Computed values

According to r²SCAN+U, KFe3Mo2O11 in P321 has a max. atomic moment of 3.81 Bohr magnetons, a Js of 0.00 T and an energy of the lowest non-ferromagnetic order relative to the ferromagnetic state of -203 meV per magnetic atom.